formula  space group  system  functional  remark  result
trigonal Ru2Pt5Ge2Si2  P3m1  -  optB86b-vdW  -  density of states within about 0.4 eV of the Fermi energy 0.491 states/eV per atom
Zr10Al6O  P-31m  neutral Zr vacancy (site 2 of 3), 34-atom cell  DFT (PBE)  -  density of states within about 0.4 eV of the Fermi energy 0.940 states/eV per atom
hexagonal BaAu5  P6/mmm  -  DFT (PBE)  -  density of states within about 0.4 eV of the Fermi energy 0.394 states/eV per atom
orthorhombic Si5C  Imm2  neutral F_i, periodic cell with 30 atoms  GFN1-xTB (tight binding)  -  density of states within about 0.4 eV of the Fermi energy 0.146 states/eV per atom
hexagonal CaFeOS  P63mc  neutral Va_Fe, periodic cell with 32 atoms  DFT (PBEsol)  not the ground state  density of states within about 0.4 eV of the Fermi energy 0.554 states/eV per atom; spin polarization around the Fermi energy -62.64 %; total magnetic moment per cell 29.27 μB; largest single-site spin moment (m_max) 2.991 μB
rhombohedral MgSi2  R-3m  neutral O_i, periodic cell with 48 atoms  DFT (PBEsol)  -  density of states within about 0.4 eV of the Fermi energy 0.221 states/eV per atom
rocksalt titanium(IV) carbide  -  -  DFT (PBEsol)  -  density of states within about 0.4 eV of the Fermi energy 0.150 states/eV per atom
trigonal ordered W0.5Mo0.5Al5  P312  Ga_Al (site 4 of 5), 1 in every 30 substituted  rSCAN  -  density of states within about 0.4 eV of the Fermi energy 0.183 states/eV per atom